Computed values

clean Ru(0001), reaction Ru(tmm)(CO)3 → Ru(tmm)(CO)2* + CO* (Ru(tmm)(CO)3 = tricarbonyl(trimethylenemethane)ruthenium) at a full inhibitor layer of isopropanol (bound by iPrOH → C3H7O* + ½ H2; 3.8 per nm²), less one molecule per cell,, 10 Pa gas pressure, 1.57 nm² cell by transition-state theory on r2SCAN+rVV10 (remark: not checked against measurements; an unconfirmed saddle; the inhibitors move aside, over an unknown barrier; with estimated vibrations) -> Arrhenius parameter Ea for the rate constant from the adsorbed state at 250 °C 0.31 eV, log₁₀ of the Arrhenius prefactor for the surface reaction starting from the adsorbed state, in s⁻¹, at 250 °C 13.1, log10 of the first-order rate constant for reaction of the adsorbed species, in s⁻¹, at 250 °C 10.1, log10(k_rev/s⁻¹) at 250 °C 9.6, log₁₀ of the forward reaction rate per surface site (s⁻¹) at 250 °C, back reaction ignored 4.2
amorphous TiO2 with 4.1 OH per nm², reaction OH* + EtOH → OEt* + H2O (EtOH = ethanol), 1.46 nm² cell, gas at 10 Pa by transition-state theory on rev-vdW-DF2//r2SCAN+rVV10 (remark: this method missed its lab check on sticking probabilities; a lower path may exist; one patch of a glass that a learned potential made; the saddle may be that of another motion) -> Arrhenius parameter Ea for the rate constant from the adsorbed state at 250 °C 0.49 eV, log10 of the first-order rate constant for reaction of the adsorbed species, in s⁻¹, at 250 °C 9.3, log10(k_rev/s⁻¹) at 250 °C 12.6, log10 of the fraction of impinging molecules that react at 250 °C -0.7
amorphous Si3N4 with 4.3 NH2 and 4.3 NH per nm², reaction Mo(CO)6 → Mo(CO)5* + CO at a full inhibitor layer of methanesulfonic acid (bound by MeSO3H + NH2* → CH3SO3* + NH3; 3.4 per nm²), less one molecule per cell,, 1.16 nm² cell, gas at 10 Pa by transition-state theory on optB88-vdW//r2SCAN+rVV10 (remark: not checked against measurements; its edge-sharing tetrahedra may be unusually reactive; one patch of a glass that a learned potential made; the slab has a lower form; with estimated vibrations) -> Arrhenius parameter Ea for the rate constant from the adsorbed state at 250 °C 1.49 eV, log10 of the first-order rate constant for reaction of the adsorbed species, in s⁻¹, at 250 °C -2.3, log10(k_rev/s⁻¹) at 250 °C 7.5, log10 of the fraction of impinging molecules that react at 250 °C -11.5
clean, unfunctionalized surface of amorphous HfO2, reaction [C2H6N]* + MoCl5 → Cl* + [C2H6N]MoCl4* at a full inhibitor layer of (dimethylamino)trimethylsilane (bound by SiMe3(NMe2) → SiC3H9* + C2H6N*; 0.8 per nm²), 10 Pa gas pressure, 1.19 nm² cell by transition-state theory on r2SCAN+rVV10 (remark: not checked against measurements; from a constrained structure, not a true saddle; one patch of a glass that a learned potential made; the true top may be higher; with estimated vibrations) -> Arrhenius parameter Ea for the rate constant from the adsorbed state at 400 °C 1.95 eV, log₁₀ of the Arrhenius prefactor for the surface reaction starting from the adsorbed state, in s⁻¹, at 400 °C 13.2, log10 of the first-order rate constant for reaction of the adsorbed species, in s⁻¹, at 400 °C -1.4, log10(k_rev/s⁻¹) at 400 °C -2.5, log10 of the fraction of impinging molecules that react at 400 °C 0.0